DFT results

According to r2SCAN+rVV10, rhombohedral TlPrAg2Te3 [No. 160] has a volume of 31.1 Å³ per atom.